## BiSe2 in C2/m, at 300 K
r²SCAN+rVV10 results
wavenumber below which modes carry 50% of the heat in a polycrystal with 100 nm grains: 34 cm-1
wavenumber below which modes carry 90% of the heat in a polycrystal with 100 nm grains: 98 cm-1

## NbO2I in Pnma
r²SCAN + SOC results
remark: The undoped crystal's own electrons and holes change the coefficient by 10 μV/K or more up to 10¹⁸ per cm³ at 900 K, and the second set's often at heavier doping and lower temperature too. Those values hang on the gap, and on giving electrons and holes the same relaxation time. r2SCAN usually makes a gap too narrow. HSE06 gives these bands a gap of 1.67 eV
intrinsic electrical conductivity divided by the relaxation time at 600 K: 0.00016 ×10¹⁸ per Ω m s
intrinsic electrical conductivity divided by the relaxation time at 900 K: 0.011 ×10¹⁸ per Ω m s

## monoclinic LaTaO4 in P21/c
DFT (r2SCAN) results
vibrational free energy F_vib at T = 50 K: 62 meV/atom
vibrational free energy F_vib at T = 100 K: 60 meV/atom
vibrational free energy F_vib at T = 200 K: 49 meV/atom
vibrational free energy F_vib at T = 298 K: 30 meV/atom
vibrational free energy F_vib at T = 600 K: -64 meV/atom
vibrational free energy F_vib at T = 1000 K: -245 meV/atom

## LaBiS in P4/nmm
PBEsol + SOC results
plasma energy ħω_p: 4.1 eV
root-mean-square Fermi velocity: 1.04 ×10⁶ m/s
total density of states at EF (spin up + spin down): 0.16 per eV per atom
electron-phonon interaction constant λel-ph: 0.18
electron–phonon transport coupling constant λtr: 0.19
phonon energy at which the cumulative transport electron-phonon coupling reaches half its total: 13 meV

## Co2P-type MnFeP
DFT (r2SCAN) results
rms atomic displacement of manganese per Cartesian direction at 298 K: 0.071 Å
rms atomic displacement of iron per Cartesian direction at 298 K: 0.057 Å
rms atomic displacement of phosphorus per Cartesian direction at 298 K: 0.061 Å

## LaSeF in P63/mmc, temperature: 300 K
DFT (r2SCAN) results
third- to second-order force ratio F3/F2 in percent at classical thermal displacements: 15
percentage of the inverse lifetime of heat-carrying phonons due to four-phonon collisions: 14
off-diagonal contribution to lattice thermal conductivity in percent: 2

## Al2SnO5 in Cmcm
DFT (r2SCAN) results
highest LO frequency of the IR-active modes: 917 cm-1

## Zn2NiSeO6 in C2/c, at 300 K
r²SCAN+U results
median phonon mean free path for heat conduction: 120 nm
median speed of heat-carrying phonons: 3.4 km/s
median τph (heat carriers): 26 ps

## HoAuIn in P-62m
DFT (r2SCAN) results
phonon cutoff energy: 21 meV

## CaCu2F8 in I422
DFT (r2SCAN) results
electron Fröhlich coupling constant: 6.61
Fröhlich coupling constant α for holes: 8.07
averaged LO-phonon energy ELO: 44 meV

## ordered BeGe0.5Si0.5As2 in I-4
DFT (r2SCAN) results
highest LO frequency of the IR-active modes: 552 cm-1

## cubic perovskite KMgF3, temperature: 600 K
DFT (r2SCAN) results
κL: 3.5 W/m-K
κ_lat without phonon-isotope scattering: 3.5 W/m-K
lattice thermal conductivity at a grain size of 100 nm: 3.2 W/m-K
thermal diffusivity α (lattice only): 1.1 mm²/s
isochoric volumetric heat capacity: 3.15 MJ/(m³ K)
heat-capacity-weighted anharmonic linewidth (% of frequency): 6.0